According to DFT-r2SCAN, Ge substituting for Sb in Ti6CSb (R-3) (1 in 4) has a substitution energy E$_{sub}$ of 0.2 eV.